tetragonal KRbCl2F8 (I-4, No. 82) / DFT-r2SCAN / minimum chlorine–fluorine bond distance d_min: 1.82 angstrom / minimum potassium–fluorine bond distance d_min: 2.67 angstrom / minimum rubidium–fluorine bond distance d_min: 2.91 angstrom
monoclinic Mo3LiO8 (C2/m, No. 12) / r²SCAN+U / minimum molybdenum–oxygen bond distance d_min: 1.71 angstrom / minimum lithium–oxygen bond distance d_min: 2.14 angstrom
tetragonal Ga3PdY (I-4m2, No. 119) / DFT-r2SCAN / Ga–Ga nearest-neighbor distance: 2.42 angstrom / minimum palladium–gallium bond distance d_min: 2.53 angstrom / minimum yttrium–gallium bond distance d_min: 3.15 angstrom
triclinic OsAgRbCl6 (P1, No. 1) / r²SCAN+rVV10 / minimum osmium–chlorine bond distance d_min: 2.28 angstrom / minimum silver–chlorine bond distance d_min: 2.55 angstrom / minimum rubidium–chlorine bond distance d_min: 3.16 angstrom
rhombohedral Co2Fe3NbP6O24 (R3, No. 146) / r²SCAN+U / minimum phosphorus–oxygen bond distance d_min: 1.50 angstrom / minimum iron–oxygen bond distance d_min: 1.91 angstrom / minimum niobium–oxygen bond distance d_min: 1.91 angstrom / minimum cobalt–oxygen bond distance d_min: 2.11 angstrom
rhombohedral Eu2SI (R-3m, No. 166) / r²SCAN+rVV10 / minimum europium–sulfur bond distance d_min: 2.87 angstrom / minimum europium–iodine bond distance d_min: 3.32 angstrom
LaNi4Rh (Cmmm) / DFT-r2SCAN / Ni–Ni nearest-neighbor distance: 2.42 angstrom / minimum nickel–rhodium bond distance d_min: 2.57 angstrom / minimum lanthanum–nickel bond distance d_min: 2.88 angstrom
tetragonal PuBaKO4 (I4mm, No. 107) / r²SCAN+U / minimum plutonium–oxygen bond distance d_min: 2.02 angstrom / minimum barium–oxygen bond distance d_min: 2.58 angstrom / minimum potassium–oxygen bond distance d_min: 2.65 angstrom
monoclinic BiLa2H3 (C2/m, No. 12) / DFT-r2SCAN / H–H nearest-neighbor distance: 2.26 angstrom / minimum lanthanum–hydrogen bond distance d_min: 2.32 angstrom / minimum lanthanum–bismuth bond distance d_min: 3.32 angstrom
Sc11Ag4Al9 (Cmmm) / DFT-r2SCAN / minimum scandium–silver bond distance d_min: 2.77 angstrom / Al–Al nearest-neighbor distance: 2.83 angstrom / minimum silver–aluminum bond distance d_min: 2.89 angstrom / minimum scandium–aluminum bond distance d_min: 2.93 angstrom
orthorhombic Au2TlRbS2 (Amm2, No. 38) / r²SCAN+rVV10 / minimum gold–sulfur bond distance d_min: 2.32 angstrom / minimum thallium–gold bond distance d_min: 3.13 angstrom / minimum rubidium–sulfur bond distance d_min: 3.28 angstrom
hexagonal Pt6Pd2Co (P-6m2, No. 187) / DFT-r2SCAN / minimum cobalt–platinum bond distance d_min: 2.60 angstrom / Pt–Pt nearest-neighbor distance: 2.61 angstrom / Pd–Pd nearest-neighbor distance: 2.72 angstrom
rhombohedral AmFr8O6 (R-3, No. 148) / r²SCAN+rVV10 / minimum americium–oxygen bond distance d_min: 2.28 angstrom / minimum francium–oxygen bond distance d_min: 2.69 angstrom
VMo (Cmmm) / DFT-r2SCAN / minimum vanadium–molybdenum bond distance d_min: 2.61 angstrom
rhombohedral IrMn3Hf2 (R-3m, No. 166) / DFT-r2SCAN / Mn–Mn nearest-neighbor distance: 2.54 angstrom / minimum manganese–iridium bond distance d_min: 2.59 angstrom / minimum hafnium–iridium bond distance d_min: 2.98 angstrom
monoclinic ZrK2I2Br4 (C2/m, No. 12) / r²SCAN+rVV10 / minimum zirconium–bromine bond distance d_min: 2.63 angstrom / minimum zirconium–iodine bond distance d_min: 2.88 angstrom / minimum potassium–bromine bond distance d_min: 3.39 angstrom
CaNiO3 (R-3c) / r²SCAN+U / minimum nickel–oxygen bond distance d_min: 1.90 angstrom / minimum calcium–oxygen bond distance d_min: 2.30 angstrom
monoclinic Ca2N2At (C2/c, No. 15) / DFT-r2SCAN / N–N nearest-neighbor distance: 1.33 angstrom / minimum calcium–nitrogen bond distance d_min: 2.25 angstrom / minimum calcium–astatine bond distance d_min: 3.36 angstrom
TlPu2Cl6 (P-31m) / r²SCAN+rVV10 / minimum plutonium–chlorine bond distance d_min: 2.79 angstrom / minimum thallium–chlorine bond distance d_min: 3.16 angstrom
tetragonal CoMg2LaCa (P4/mmm, No. 123) / DFT-r2SCAN / minimum lanthanum–cobalt bond distance d_min: 2.48 angstrom / minimum magnesium–cobalt bond distance d_min: 2.62 angstrom / minimum calcium–magnesium bond distance d_min: 3.61 angstrom
Ni2Zn (Pnma) / DFT-r2SCAN / minimum nickel–zinc bond distance d_min: 2.46 angstrom / Ni–Ni nearest-neighbor distance: 2.47 angstrom
PtAu3Zn8 (Fmmm) / DFT-r2SCAN / minimum platinum–zinc bond distance d_min: 2.56 angstrom / minimum gold–zinc bond distance d_min: 2.62 angstrom
tetragonal Zn8Fe4La (I4/mmm, No. 139) / DFT-r2SCAN / Fe–Fe nearest-neighbor distance: 2.49 angstrom / minimum iron–zinc bond distance d_min: 2.55 angstrom / Zn–Zn nearest-neighbor distance: 2.68 angstrom / minimum lanthanum–zinc bond distance d_min: 3.09 angstrom
monoclinic C5H9N3O (P2_1/c, No. 14) / r²SCAN+rVV10 / minimum hydrogen–oxygen bond distance d_min: 0.99 angstrom / minimum hydrogen–nitrogen bond distance d_min: 1.01 angstrom / minimum carbon–hydrogen bond distance d_min: 1.08 angstrom / minimum carbon–nitrogen bond distance d_min: 1.33 angstrom
orthorhombic Cd2Li2CsF7 (Imm2, No. 44) / DFT-r2SCAN / minimum lithium–fluorine bond distance d_min: 2.03 angstrom / minimum cadmium–fluorine bond distance d_min: 2.19 angstrom / minimum cesium–fluorine bond distance d_min: 3.11 angstrom
orthorhombic Hg2MgS3 (Imm2, No. 44) / r²SCAN+rVV10 / minimum magnesium–sulfur bond distance d_min: 2.44 angstrom / minimum mercury–sulfur bond distance d_min: 2.55 angstrom
CsYSnBr6 (P312) / r²SCAN+rVV10 / minimum yttrium–bromine bond distance d_min: 2.80 angstrom / minimum tin–bromine bond distance d_min: 2.97 angstrom / minimum cesium–bromine bond distance d_min: 3.55 angstrom
tetragonal GaPt2Zr2Sb (I-42d, No. 122) / DFT-r2SCAN / minimum zirconium–platinum bond distance d_min: 2.66 angstrom / minimum platinum–gallium bond distance d_min: 2.70 angstrom / minimum platinum–antimony bond distance d_min: 2.74 angstrom
orthorhombic InLiF4 (Pbcn, No. 60) / DFT-r2SCAN / minimum lithium–fluorine bond distance d_min: 1.94 angstrom / minimum indium–fluorine bond distance d_min: 2.03 angstrom
hexagonal Eu3ReO9B (P6_3, No. 173) / DFT-r2SCAN / minimum boron–oxygen bond distance d_min: 1.37 angstrom / minimum rhenium–oxygen bond distance d_min: 1.84 angstrom / minimum europium–oxygen bond distance d_min: 2.36 angstrom
tetragonal KAtCl4 (I4/mcm, No. 140) / r²SCAN+rVV10 / minimum astatine–chlorine bond distance d_min: 2.58 angstrom / minimum potassium–chlorine bond distance d_min: 3.18 angstrom
trigonal ZnFeSb2 (P-3m1, No. 164) / DFT-r2SCAN / minimum iron–zinc bond distance d_min: 2.59 angstrom / minimum iron–antimony bond distance d_min: 2.72 angstrom